Relaxed structures from a DFT study of these cases:
- a 2-atom Mo cluster on monolayer 1T-SnS2
- a single Mo adatom on monolayer 1T-SnS2
- a 3-atom Mo cluster on monolayer 1T-SnS2
- a 4-atom Mo cluster on monolayer 1T-SnS2
- a 5-atom Mo cluster on monolayer 1T-SnS2
- a 6-atom Mo cluster on monolayer 1T-SnS2

They can include metastable forms and reference structures, such as a clean host or a free molecule. Learned potentials proposed many of the starting structures, and made any amorphous part.

A slab (MoS32Sn16), relaxed in r2SCAN+rVV10:
49
Lattice="14.6212 0 0 7.3106 12.6623 0 0 0 21.4" pbc="T T F"
S 14.621 2.111 1.031
S 3.722 1.994 1.952
S 10.899 1.993 1.952
S 5.487 5.278 2.003
S 9.134 5.278 2.002
S 12.862 5.393 1.952
S 16.381 5.393 1.953
S 7.31 8.437 2.002
S 9.273 11.608 1.952
S 19.969 11.607 1.952
S 7.31 2.106 2.09
S 10.97 8.444 2.089
S 14.621 8.442 2.122
S 18.273 8.444 2.09
S 12.795 11.606 2.121
S 16.448 11.606 2.122
Sn 14.621 0.157 2.816
Sn 12.929 3.088 2.817
Sn 16.312 3.087 2.815
Sn 5.467 3.202 3.528
Sn 9.154 3.202 3.527
Sn 3.679 6.299 3.528
Sn 7.311 6.331 3.473
Sn 10.942 6.3 3.527
Sn 5.522 9.492 3.528
Sn 9.099 9.492 3.526
Sn 7.311 0.006 3.578
Sn 14.621 6.341 3.603
Sn 12.788 9.494 3.577
Sn 16.454 9.493 3.578
Sn 10.975 12.657 3.601
Sn 18.268 12.657 3.602
Mo 14.622 2.111 4.808
S 3.551 4.161 4.801
S 11.07 4.161 4.8
S 7.311 10.672 4.799
S 5.481 1.086 5.019
S 9.14 1.086 5.019
S 7.311 4.244 4.971
S 5.503 7.375 4.971
S 9.118 7.375 4.97
S 12.767 7.37 5.019
S 16.475 7.37 5.02
S 10.938 10.538 5.018
S 18.304 10.538 5.019
S 14.621 10.552 5.047
S 1.909 1.008 5.295
S 12.712 1.009 5.296
S 14.622 4.314 5.297

A slab (MoS32Sn16), relaxed in PBEsol:
49
Lattice="14.5828 0 0 7.2914 12.629 0 0 0 21.3437" pbc="T T F"
S 14.583 2.105 1.022
S 3.716 1.979 1.937
S 10.867 1.979 1.936
S 12.833 5.386 1.936
S 16.332 5.386 1.937
S 9.258 11.579 1.936
S 19.907 11.579 1.936
S 5.473 5.264 1.986
S 9.11 5.264 1.986
S 7.291 8.415 1.986
S 7.291 2.099 2.073
S 10.942 8.422 2.072
S 14.583 8.418 2.106
S 18.223 8.422 2.073
S 12.758 11.578 2.106
S 16.407 11.578 2.106
Sn 14.583 0.157 2.811
Sn 12.896 3.079 2.812
Sn 16.269 3.078 2.81
Sn 5.452 3.193 3.517
Sn 9.131 3.193 3.516
Sn 3.668 6.282 3.517
Sn 7.291 6.314 3.463
Sn 10.914 6.282 3.517
Sn 5.508 9.468 3.517
Sn 9.075 9.468 3.516
Sn 7.291 0.007 3.571
Sn 14.583 6.327 3.597
Sn 12.754 9.469 3.57
Sn 16.411 9.468 3.571
Sn 10.948 12.623 3.597
Sn 18.217 12.623 3.597
Mo 14.583 2.105 4.8
S 3.523 4.139 4.787
S 11.06 4.138 4.786
S 7.291 10.666 4.786
S 5.468 1.087 5.021
S 9.114 1.087 5.021
S 7.292 4.232 4.968
S 12.73 7.35 5.021
S 16.435 7.35 5.022
S 5.488 7.356 4.968
S 9.095 7.355 4.968
S 10.907 10.507 5.021
S 14.583 10.524 5.046
S 18.258 10.507 5.022
S 1.898 1.009 5.286
S 12.685 1.009 5.286
S 14.583 4.297 5.286

A slab (MoS32Sn16), relaxed in rev-vdW-DF2:
49
Lattice="14.7316 0 0 7.3658 12.7579 0 0 0 21.5616" pbc="T T F"
S 14.732 2.126 1.026
S 3.758 2.004 1.956
S 10.973 2.004 1.955
S 5.528 5.318 2.012
S 9.203 5.318 2.012
S 12.958 5.442 1.955
S 16.505 5.442 1.956
S 7.366 8.501 2.012
S 9.351 11.691 1.955
S 20.112 11.691 1.955
S 7.366 2.122 2.101
S 11.052 8.508 2.101
S 14.732 8.506 2.131
S 18.41 8.507 2.101
S 12.89 11.695 2.131
S 16.573 11.695 2.131
Sn 14.732 0.156 2.825
Sn 13.025 3.112 2.825
Sn 16.437 3.111 2.824
Sn 7.366 6.379 3.5
Sn 7.366 0.006 3.607
Sn 5.508 3.228 3.557
Sn 9.224 3.227 3.557
Sn 3.708 6.346 3.557
Sn 11.024 6.346 3.557
Sn 14.732 6.39 3.629
Sn 5.565 9.564 3.557
Sn 9.166 9.564 3.557
Sn 12.884 9.566 3.607
Sn 16.579 9.565 3.607
Sn 11.057 12.753 3.629
Sn 18.405 12.753 3.629
Mo 14.732 2.127 4.834
S 3.568 4.186 4.841
S 11.164 4.186 4.84
S 7.366 10.764 4.84
S 7.366 4.276 5.018
S 5.545 7.431 5.018
S 9.187 7.43 5.018
S 5.522 1.095 5.068
S 9.21 1.095 5.069
S 12.864 7.424 5.068
S 16.599 7.424 5.069
S 11.019 10.618 5.068
S 14.731 10.632 5.095
S 18.444 10.618 5.069
S 1.907 1.026 5.343
S 12.825 1.025 5.343
S 14.731 4.328 5.343

A slab (Mo2S32Sn16, net moment 2 μB), relaxed in r2SCAN+rVV10:
50
Lattice="14.6212 0 0 7.3106 12.6623 0 0 0 21.4" pbc="T T F"
S 14.621 2.494 0.51
S 10.843 2.002 1.857
S 12.782 5.426 1.938
S 9.261 11.546 1.948
S 19.976 11.515 1.92
S 3.764 2.057 1.966
S 9.119 5.291 2.027
S 16.482 5.381 2.029
S 7.299 8.416 2.023
S 7.343 2.105 2.076
S 5.449 5.264 2.099
S 10.991 8.405 2.102
S 18.235 8.409 2.091
S 12.802 11.592 2.123
S 16.461 11.577 2.12
S 14.63 8.422 2.162
Sn 13.03 2.997 2.356
Sn 16.131 2.957 2.393
Sn 7.284 12.468 3.09
Sn 5.557 3.164 3.537
Sn 9.209 3.214 3.544
Sn 7.329 6.322 3.523
Sn 5.466 9.449 3.495
Sn 9.15 9.441 3.502
Sn 3.676 0.005 3.569
Sn 10.982 0.018 3.581
Sn 10.952 6.265 3.585
Sn 14.591 6.295 3.623
Sn 18.279 6.34 3.589
Sn 12.79 9.48 3.602
Sn 16.443 9.49 3.611
Sn 14.65 12.659 3.558
Mo 14.54 2.104 4.497
S 7.309 10.612 4.837
S 10.948 4.226 4.937
S 5.5 1.081 5.013
S 9.134 1.079 5.001
S 7.338 4.219 4.994
S 5.51 7.405 5.005
S 9.109 7.412 5.004
S 18.315 10.529 5.016
S 10.921 10.559 5.018
S 12.751 7.399 5.061
S 16.479 7.359 5.083
S 14.618 10.563 5.064
S 12.602 1.203 5.249
S 3.957 4.327 5.227
S 1.92 1.132 5.328
S 14.373 4.321 5.38
Mo 16.482 3.419 5.7

A slab (Mo3S32Sn16), relaxed in r2SCAN+rVV10:
51
Lattice="14.6212 0 0 7.3106 12.6623 0 0 0 21.4" pbc="T T F"
Sn 14.692 6.531 0.169
S 12.63 5.2 0.6
S 16.741 5.243 0.907
S 14.603 1.995 1.482
S 3.854 2.038 1.78
S 7.605 2.034 1.893
S 12.713 11.742 1.931
S 10.976 1.966 2.004
S 5.633 5.283 2.044
S 16.298 11.314 1.969
S 20.017 11.32 1.979
S 9.363 5.244 2.248
S 7.338 8.349 2.172
S 10.926 8.438 2.179
S 9.015 11.643 2.225
Sn 16.458 3.362 2.383
Sn 12.902 3.579 2.365
S 18.146 8.231 2.352
S 14.474 8.224 2.485
Sn 5.785 3.074 3.116
Sn 18.157 12.373 3.183
Sn 12.709 9.726 3.311
Sn 14.631 12.626 3.412
Sn 3.537 0.13 3.537
Sn 14.456 0.092 3.745
Sn 9.339 3.098 3.664
Sn 3.696 6.075 3.701
Sn 7.423 6.284 3.667
Sn 5.483 9.382 3.654
Sn 9.097 9.51 3.667
Sn 11.084 6.292 3.78
Sn 16.347 9.345 3.762
S 14.919 5.495 3.938
S 5.514 1.197 4.806
S 9.222 0.846 4.86
S 7.257 4.074 4.941
Mo 15.586 3.523 5.025
Mo 13.07 4.588 5.02
S 11.021 10.612 4.998
S 14.464 10.618 4.977
S 18.279 10.62 5.012
S 1.922 1.214 5.118
S 5.557 7.264 5.11
S 9.24 7.371 5.142
S 7.271 10.398 5.14
S 10.686 4.033 5.484
S 13.642 2.46 5.634
S 16.392 7.828 5.821
Mo 15.155 5.947 6.153
S 16.408 4.242 7.024
S 13.06 5.879 6.998

A slab (Mo5S32Sn16), relaxed in r2SCAN+rVV10:
53
Lattice="14.6212 0 0 7.3106 12.6623 0 0 0 21.4" pbc="T T F"
S 16.873 5.105 0.151
S 18.425 8.524 0.641
S 3.912 1.978 1.733
Sn 18.042 6.451 1.834
S 14.534 8.573 1.752
S 20.075 11.659 1.779
S 5.575 5.127 1.912
S 7.331 8.332 1.883
S 12.842 11.596 1.931
S 12.678 5.173 2.007
S 10.883 8.415 1.968
S 9.049 11.618 2.011
S 14.779 2.273 2.133
Sn 2.118 3.646 2.098
S 9.11 5.177 2.061
S 10.866 2.055 2.239
S 7.207 2.172 2.235
S 16.512 11.745 2.157
Sn 19.766 9.351 2.537
Sn 14.509 6.456 3.109
Sn 16.291 9.553 3.237
Sn 10.994 12.626 3.28
Sn 7.264 6.27 3.396
Sn 12.687 9.527 3.395
Sn 10.866 6.336 3.488
Sn 9.045 9.479 3.496
Sn 21.743 12.352 3.48
Sn 7.266 0.054 3.593
Sn 12.596 3.182 3.564
Sn 8.989 3.155 3.705
Sn 5.171 3.203 3.758
Sn 10.952 0.009 3.859
Mo 16.878 5.549 4.23
S 12.843 7.367 4.791
Mo 18.315 8.537 4.804
Mo 14.661 2.028 4.901
S 9.091 7.371 4.925
S 7.268 10.39 4.921
S 10.933 10.54 4.863
S 14.575 10.452 4.864
S 5.392 0.867 5.01
S 2.223 1.169 5.005
S 7.166 4.321 5.075
S 10.841 4.314 5.069
S 5.629 7.302 5.134
S 8.933 1.117 5.208
S 15.103 4.337 5.388
Mo 2.594 3.391 5.526
S 18.414 10.384 5.838
Mo 3.896 5.987 5.911
S 16.599 7.31 5.9
S 13.55 1.294 6.532
S 3.476 4.189 7.425

A slab (Mo6S32Sn16, net moment 2 μB), relaxed in r2SCAN+rVV10:
54
Lattice="14.6212 0 0 7.3106 12.6623 0 0 0 21.4" pbc="T T F"
S 14.733 1.913 0.127
S 12.78 5.329 0.544
S 11.05 2.181 1.355
S 20.115 11.372 1.489
Sn 13.279 3.224 1.633
S 6.88 2.047 1.739
S 9.007 5.205 1.813
S 3.478 1.985 1.858
S 16.523 5.232 1.909
S 7.389 8.257 1.908
S 11.21 8.343 1.875
S 9.134 11.472 1.938
Sn 14.511 0.4 2.025
S 5.399 5.287 2.037
S 16.377 11.486 2.04
S 14.717 8.467 2.123
S 13.012 11.449 2.162
Sn 11.326 5.896 2.44
S 18.425 8.575 2.361
Sn 18.42 12.589 2.724
Sn 8.712 3.001 3.021
Sn 9.268 9.074 3.248
Sn 11.055 12.46 3.203
Sn 16.388 3.11 3.289
Sn 14.794 6.325 3.289
Sn 5.285 3.09 3.386
Sn 7.282 6.273 3.542
Sn 3.722 6.359 3.611
Sn 12.87 9.359 3.686
Sn 16.54 9.562 3.723
Sn 7.341 0.052 3.873
Sn 5.78 9.555 3.887
Mo 11.128 2.349 4.046
Mo 13.868 2.113 4.178
Mo 12.723 5.156 4.72
S 7.186 3.995 4.811
S 10.758 10.447 4.798
S 3.451 4.119 4.876
S 9.011 7.377 4.95
S 4.887 1.047 4.951
S 16.433 7.305 5.006
S 5.506 7.144 5.14
S 18.372 10.87 5.126
S 14.594 0.031 5.22
S 14.623 10.349 5.209
S 10.586 4.41 5.259
S 12.582 7.291 5.37
Mo 12.176 0.518 5.46
S 14.301 3.808 5.916
S 10.065 1.474 6.044
Mo 12.032 2.906 6.347
Mo 14.677 1.681 6.834
S 12.688 1.085 7.851
S 1.826 1.552 7.988
